* ordered BaZn$_2$Si$_{0.5}$Ge$_{1.5}$O$_7$ (Pm, monoclinic): DFT (r2SCAN) theoretical density 4.675 g/cc, average nearest-neighbor distance 1.831 Å, unit-cell edge length a 7.706 Å, unit-cell parameter b 6.679 Å, unit-cell parameter c 7.776 Å, ∠(a, c) of the conventional cell 116.8 degrees
* Al$_4$Co$_5$RuTiW (Pmmm, orthorhombic): DFT (r2SCAN) V/N 12.5 Å3/atom
* In4GaTe4Se (Imm2): DFT (PBEsol) V/N 27.4 Å3/atom
* La2NiTiO6 (P21/c), (010) surface, 8.3 Å film: DFT (PBEsol) theoretical band-gap energy 0.56 eV
* ordered Sr$_{0.375}$Ca$_{0.625}$ (11$\bar{2}$0) surface (R$\bar{3}$m, rhombohedral), 10.0 Å film: optB88-vdW work function Φ 2.59 eV
* gallium aluminum selenide GaAlSe$_3$ (C2/m, monoclinic): rev-vdW-DF2 harmonic average of the effective mass of holes over crystal directions 0.888 m_0
* intermetallic Ti$_2$Ru$_3$Ir$_3$Al$_4$ (Imm2, orthorhombic), neutral Al on the Ru site ($\mathrm{Al_{Ru}}$) (site 2 of 3), 24-atom cell, from the pure elements: PET-OMAD-S (machine-learned potential) defect formation enthalpy ΔH$_f$ 1.38 eV
* intermetallic Fe$_4$Pt$_5$ (110) surface (I4/mmm, tetragonal), 22.7 Å film: DFT (PBEsol) E$_{surf}$ 2.60 J m⁻²